Calculated properties

## Ru3Al2Si (space group Cmmm), +4.5% biaxial strain in the (100) plane, other dimensions held
GGA-PBEsol results
DOS near E_F (about ±0.2 eV): 0.659 states/eV per atom
E(ε) − E(0): 78.19 meV/atom
mean biaxial stress (tension positive): 19.73 GPa